{"formula": "Na2BaP2O7", "sg": "#155", "xc": "DFT-r2SCAN", "r2SCAN-calculated gap in the absence of spin-orbit effects [eV]": 4.69}
{"formula": "Bi4SnS7", "sg": "P21/m", "xc": "DFT-r2SCAN", "r2SCAN-calculated gap in the absence of spin-orbit effects [eV]": 0.87}